Calculated properties

Task: estimate the MACE-MPA-0 (machine-learned potential) result for Pb3SnO (Pm-3m) (remark: without LO-TO splitting).
Answer: maximum zone-center phonon frequency (no LO-TO splitting) 85 cm^-1